Simulation summary

- martensitic NbCo₂Sn, neutral niobium vacancy defect (Vac_Nb) (14-fold site), vs. pure elements, 32 atoms/cell: DFT-PBEsol formation enthalpy 1.06 eV
- InNiSb [F-43m], neutral In vacancy, 24-atom cell, from the pure elements: DFT-HSE06 (remark: doubtful: it includes the strain energy of another functional's geometry) formation enthalpy 0.79 eV
- ZrTi₂O₆ [C2, monoclinic], neutral interstitial zirconium (Zrᵢ), vs. pure elements, 36 atoms/cell: DFT-r2SCAN (remark: doubtful: it includes the strain energy of another functional's geometry) formation enthalpy 0.94 eV
- Zr₈Ga₄CN₃ [P3̄m1, trigonal], neutral nitrogen vacancy defect (Vac_N) (site 1 of 2), vs. pure elements, 48 atoms/cell: PET-OMAD-S (machine-learned potential) formation enthalpy 4.57 eV
- Ga3AlSe2S2 [P3m1], neutral Al vacancy, 32-atom cell, from the pure elements: HSE06+D3(BJ) (remark: doubtful: it includes the strain energy of another functional's geometry) formation enthalpy 3.71 eV
- Ti₄Ni₂P₃ [Amm2, orthorhombic], neutral titanium vacancy defect (Vac_Ti) (site 2 of 3), vs. pure elements, 36 atoms/cell: DFT (LDA) (remark: doubtful: it includes the strain energy of another functional's geometry) formation enthalpy 2.58 eV
- Mg₃Y₃PtSi₂ [P6̄2m, hexagonal], neutral interstitial silicon (Siᵢ), vs. pure elements, 27 atoms/cell: DFT-r2SCAN formation enthalpy 2.22 eV
- Ti₆Al₂P [P6̄2m, hexagonal], neutral phosphorus-on-aluminum antisite defect (P_Al), vs. pure elements, 54 atoms/cell: DFT-PBEsol formation enthalpy -2.59 eV
- Tl₂CuNiF₆ [P4/mmm, tetragonal], neutral fluorine vacancy defect (Vac_F) (next to 1 Cu and 1 Ni), vs. pure elements, 30 atoms/cell: vdW-DF2 (remark: not the ground state; doubtful: it includes the strain energy of another functional's geometry) formation enthalpy 3.10 eV
- Ca₂FeIrO₆ [C2/m, monoclinic], neutral oxygen vacancy defect (Vac_O) (3-fold site), vs. pure elements, 40 atoms/cell: DFT-PBEsol (remark: not the ground state; doubtful) formation enthalpy 2.81 eV
- Ti₂Nb₈Ge₃Si₃ [P1, triclinic], neutral germanium-on-niobium antisite defect (Ge_Nb) (site 2 of 4), vs. pure elements, 32 atoms/cell: DFT-HSE06 (remark: doubtful: it includes the strain energy of another functional's geometry) formation enthalpy 2.14 eV
- Sr₂PtNi₃Sb₄ [P4̄m2, tetragonal], neutral antimony-on-nickel antisite defect (Sb_Ni) (5-fold site), vs. pure elements, 30 atoms/cell: PET-OMat-S (machine-learned potential) formation enthalpy 1.78 eV